First-principles data

When intermetallic Sc9Ni2Pd (space group Immm, no. 71) is calculated with r2SCAN+rVV10, the density of states within about 0.4 eV of the Fermi energy is 0.961 states/eV per atom and the excess enthalpy over a mechanical mixture of Immm Sc3Ni and Immm Sc3Pd is 4.512 meV per atom. When BaPdSiGe2 (space group Fmm2, no. 42) is calculated with vdW-DF3-opt1, the density of states within about 0.4 eV of the Fermi energy is 0.361 states/eV per atom. When CaMgGe3 (space group Pmn21) is calculated with DFT-LDA, the density of states within about 0.4 eV of the Fermi energy is 0.276 states/eV per atom. We ran WC on RhMg (space group R-3m) and found that its density of states within about 0.4 eV of the Fermi energy is 0.782 states/eV per atom.